Computed values

Task: estimate the LAK result for WHfS$_4$ (space group C2/m, No. 12).
Answer: density of states within about 0.2 eV of the Fermi energy 0.496 states/eV per atom

Q: What does optB88-vdW give for YCa$_3$ (space group P4/mmm, No. 123)?
A: The density of states within about 0.2 eV of the Fermi energy is 1.931 states/eV per atom and the Fermi-surface average of v$_F$ is 1.638 10⁵ m/s.